{"compound": "Zn2SnO4 (P4122) with Ti on 6.25% of the Sn sites (7.7×10²⁰ cm⁻³)", "system": "periodic array of neutral dopants, at the undoped r2SCAN lattice, no spin-orbit coupling", "method": "LAK on r2SCAN geometries", "remark": "not checked against measurements", "number of delocalized host-band carriers per dopant atom": 0.00}
{"compound": "In(C3H4N2)2(OH)(H2O)3²⁺ (aq)", "system": "octahedral, singlet, ligand bound by 2 ring N, protonated at ring N ×2; ligand, in any protonation state: pyrazole", "method": "ωB97M-V/SMD//B3LYP-D4 with no outer waters", "lowest Wiberg bond order from In to the ligand's ring N": 0.38, "highest Wiberg bond order from In to the ligand's ring N": 0.40, "Wiberg bond index (WBI) between In and the hydroxo ligand": 0.57, "lowest In–OH2 Wiberg bond index": 0.25, "maximum In–OH₂ Wiberg bond index": 0.27}
{"compound": "bilayer of BiTeI (Te-Bi-I from the bottom) in AbC AcB stacking", "system": "stacking sequence read from the bottom up, capital letters denote anions", "method": "rev-vdW-DF2", "remark": "not checked against measurements; sensitive to the choice of valence shells", "vertical distance between the nearest atomic planes of adjacent layers [Å]": 3.226}
{"compound": "aqueous oxidation of the Si-P bond of SiH2(OH)-PH2 (a cluster model of phosphorus-doped silicon) by H2O2 with NH3", "system": "3 additional explicit water molecules, 1 M preassociated etchant, stepwise oxidation", "method": "DLPNO-CCSD(T)/CBS//B3LYP-D4 plus ωB97M-V/SMD solvation", "remark": "this method missed its lab check; the change with temperature is unreliable", "log₁₀(k_TST/s⁻¹) per bond (80 °C, [preassociated etchant] = 1 M)": 3.0}
{"compound": "MoCl5* → MoCl4* + Cl* on I-precovered, Si-terminated tetragonal MoSi2(112) (5.6 I/nm²)", "system": "supercell area of 1.24 nm²", "method": "harmonic transition-state theory on RPBE//rev-vdW-DF2", "remark": "the surface itself rearranges; the layer rearranges into a higher form than its reference, and a lower one may exist; the search may have missed a lower arrangement of the layer; any barrier to entering the layer is left out", "log10 of the reactive sticking probability at 300 °C, assuming no blocking by the layer": -24.3}
{"compound": "additional F atom in a-Ti35Al15N50", "system": "over-barrier hopping only, averaged over simulation cells", "method": "PBEsol + harmonic transition-state theory on rescaled r2SCAN geometries and vibrations", "remark": "not checked against measurements; the glass itself settled at a saddle, which makes this unsure; a cell of the glass isn't fully settled; the settled glass's own saddles weren't calculated, which makes the barrier unsure; a most stable site has a host atom moved to another place, and a lower one may have been missed; for H in metallic glasses such barriers are mostly above the measured ones; a learned potential made the glass; may be off by several orders of magnitude", "common logarithm of the diffusion coefficient D (m² s⁻¹) at 25 °C": -53.4, "common logarithm of the diffusion coefficient D (m² s⁻¹) at 100 °C": -44.0, "common logarithm of the diffusion coefficient D (m² s⁻¹) at 400 °C": -27.4}
{"compound": "clean (-111)-oriented monoclinic HfO2 surface", "system": "C atom (bonded to O and Co) of intact adsorbed CoCp(CO)2, adsorbed at an areal density of 0.76/nm²", "method": "PBEsol ΔSCF on r2SCAN+rVV10 geometries", "remark": "not checked against measurements; less sure, as electrons probably drifted into a level that the hole pulls down", "core-level C 1s binding-energy shift (relative to C bonded to O and Co in gaseous CoCp(CO)2) [eV]": -1.26}
{"compound": "antipolar orthorhombic Pbca HfO2 with a tin cation fraction of 6.25%", "system": "epitaxial constraint: polar phase (001), biaxial strain +2%, orientation of lowest energy for this phase, 1 SQS, Hf30Sn2O64", "method": "r2SCAN+rVV10", "remark": "not checked against measurements", "shortest pseudocubic lattice parameter [Å]": 4.915, "middle pseudocubic lattice parameter [Å]": 5.116, "largest of the three pseudocubic cell lengths [Å]": 5.340}